ZrGd2O5 (C2/c, #15) by DFT-HSE06 => net moment 0.00 μB/atom
Ta2TeSe2 (P21/m, #11) by r²SCAN+rVV10 => net moment 0.00 μB/atom
HfCrTe4 (P2/m, #10) by r²SCAN+rVV10 (remark: the magnetic order is undecided) => net moment 0.44 μB/atom
WHg7Tl16Te16 (P1, #1) by DFT-r2SCAN => net moment 0.00 μB/atom
Ga2ZnNi5 (Cmmm, #65) by DFT-r2SCAN => net moment 0.00 μB/atom
Al7Au4Y3 (C2/m, #12) by DFT-r2SCAN => net moment 0.00 μB/atom
La2SnO (Cmcm) by r²SCAN+rVV10 => net moment 0.00 μB/atom
Ti3CSe (Cmcm) by DFT-PBEsol => net moment 0.00 μB/atom
ZrAg2TeO6 (R-3, #148) by DFT-HSE06 => net moment 0.00 μB/atom
GaRhHf (P-62m, #189) by DFT-r2SCAN => net moment 0.00 μB/atom
GaAl3N4 (Pm) by r²SCANh => net moment 0.00 μB/atom
CuZr5Sb3 (P63/mcm, #193) by r²SCAN+rVV10 => net moment 0.00 μB/atom
Cd2Cs2O3 (P21/c, #14) by DFT-r2SCAN => net moment 0.00 μB/atom
LiCuIn2Te4 (I-4) by DFT-r2SCAN => net moment 0.00 μB/atom
Ga2Sr3O6 (R-3m, #166) by DFT-HSE06 => net moment 0.00 μB/atom
Ba3Ge5 (Cmcm, #63) by DFT-r2SCAN => net moment 0.00 μB/atom
thoreaulite (Ta2SnO6) by DFT-HSE06 => net moment 0.00 μB/atom
ordered Bi2Te2.5Se0.5 (C2/m, #12) by r²SCAN+rVV10 => net moment 0.00 μB/atom
SrHfAs2O8 (C2/m, #12) by DFT-r2SCAN => net moment 0.00 μB/atom
La2Rh2Zn (C2/c) by DFT-r2SCAN => net moment 0.00 μB/atom
Nb3ZrC4 (R-3m, #166) by r²SCAN+rVV10 => net moment 0.00 μB/atom
In2CuS3I (Cm, #8) by DFT-HSE06 => net moment 0.00 μB/atom
MnMgF6 (R-3, #148) by r²SCAN+U (remark: the magnetic order is undecided) => net moment 0.38 μB/atom
Rh6HfSc5 (Cmmm, #65) by DFT-r2SCAN => net moment 0.00 μB/atom